Calculated properties

optB88-vdW//rev-vdW-DF2 predicts that the reaction Rh(C2H4)2(Cp)* → Rh(cyclo[CCHCHCHCH])(C2H4)2* + H* on Al/Rh-terminated RhAl(110) (remark: this method puts whole depositions too far uphill) has a reaction energy relative to isolated adsorbed species, without coadsorbate interactions of -0.92 eV.